When GeSc2Se4 (I-4m2) is calculated with DFT-LDA, the ΔEf is -1.25 eV atom⁻¹.